DFT results

crystal	space group	theory	G-modulus [GPa]	tensile modulus [GPa]
Zr3O3N2	P-1	r2SCAN	64	169
Hf4ReMnIr2	R-3m	r2SCAN	109	280
AgCu4Pt3O8	P2/m	r2SCAN	39	109
hexagonal Sr<sub>2</sub>Ca<sub>3</sub>V<sub>3</sub>O<sub>13</sub>	P6<sub>3</sub>/m	r²SCAN+U	38	98
Ti8O15	C2/m	r2SCAN	50	125
rhombohedral TiSn<sub>4</sub>Ge<sub>3</sub>O<sub>12</sub>	R-3	r2SCAN	26	62
tetragonal Ba<sub>3</sub>Ho<sub>2</sub>O<sub>5</sub>Cl<sub>2</sub>	I4/mmm	r2SCAN	36	93
orthorhombic Na<sub>2</sub>V<sub>6</sub>C<sub>11</sub>	Fmmm	r2SCAN	60	154
cubic CoSbSe	P2<sub>1</sub>3	r²SCAN+rVV10	88	210
triclinic GeAs<sub>2</sub>O<sub>7</sub>	P1	r²SCAN+rVV10	42	106
monoclinic GaCrO<sub>3</sub>	C2/c	r²SCAN+U	81	213
monoclinic Sc<sub>2</sub>Co<sub>3</sub>Al<sub>9</sub>	C2/c	r2SCAN	89	217